Computed values

| Formula | System | Method | Hirshfeld charge of Mo in the first product [e] | Newly formed Si–O bond distance in product 2 [Å] | Mayer bond order of the new Si-O bond in the second product | Hirshfeld charge of the silicon atom in the second product [e] |
|---|---|---|---|---|---|---|
| gas-phase reaction MoO2(acac)2 + Si(NH2)3 → MoO(acac)2 + Si(O)(NH2)3 | second reactant: a molecular model of a K centre, which is a threefold Si with an unpaired electron; surface modeled: silicon nitride; acac: acetylacetonate | ωB97X-D3(BJ) | 0.67 | 1.67 | 1.16 | 0.47 |